Simulation summary

polar orthorhombic (Pca21) ZrO2 with Ba on 3.12% of the cation sites and Nb on 6.25% of the cation sites, zero stress, one Zr29Nb2BaO64 SQS supercell, coherent switching, oxygen moving across the cation planes, Pbcm pathway | HSE06 on r2SCAN+rVV10 geometries (remark: not checked against measurements) | switching barrier E_b: 141.1 meV per formula unit
ferroelectric orthorhombic HfO2, point defect C_O, 4-fold Hf-coordinated O site, mean distance 2.18 Å, total magnetic moment 0 μB for q = +2 and 1 μB for q = +1, metastable configuration for q = +1 | r2SCAN meta-GGA (remark: it has rearranged away from the named sites; this method missed its lab check) | (2+/+) thermodynamic transition level above the valence band edge: 3.67 eV | (2+/+) thermodynamic transition level below the conduction band edge: 1.27 eV
wurtzite GaN (P63mc), interstitial Mo, charge +2, spin 1, about Cs symmetry | r2SCAN on HSE06 geometries | total spin population on the Ga atoms: 0.11 electrons | total spin population on the Mo atoms: 1.44 electrons | total spin population on the N atoms: 0.44 electrons
Ir (Fm-3m), (7 7 -1) surface plane, unreconstructed (110) vicinal | LDA on rescaled PBEsol geometries (remark: not checked against measurements) | surface formation energy: 3.4 J/m²
zinc-blende AsGa (F-43m), point defect Na_Ga, global-minimum configuration found for each charge state | DD-r2SCAN | one third of the trace of the isotropic elastic dipole tensor, Tr(P)/3, in the -2 charge state with the Fermi energy at the valence-band edge (positive if the defect expands the lattice): 6.7 eV
amorphous indium zinc oxide with an atomic In:Zn ratio of 1:2, O atom (bonded to 3 In and 1 Zn; 3.85 Å from the defect) at an O vacancy holding two H (charge +2; as one H on metal and a hydroxyl; the missing O was bonded to 1 In and 3 Zn; nearest metals Zn at 1.7 Å, In at 1.9 Å, Zn at 2.2 Å, Zn at 2.7 Å and In at 3.3 Å) | HSE06 on r2SCAN geometries (remark: such values missed their lab check; a learned potential made the glass) | ¹⁷O C_Q: 1.38 MHz
alpha-quartz SiO2 (P3221), N on O's site next to S on O's site, charge 0, spin 1/2, about C1 symmetry, nucleus: S with 2 Si at 2.09 Å, part of the defect, 2.78 Å from the atom with the most spin | HSE06 hybrid DFT (remark: the isotropic part lacks core polarization) | isotropic hyperfine parameter a for ³³S: 31.1 MHz | b(³³S) [A∥ = a + 2b]: 17.1 MHz
OH* on Al-terminated D0₂₃ (tI16) ZrAl3(110) | rev-vdW-DF2 | net QTAIM charge on the adsorbate: -0.94 e | work function shift on adsorption at 1 adsorbate per 1.47 nm²: -0.20 eV | ω_max of the adsorbate (harmonic): 3602 1/cm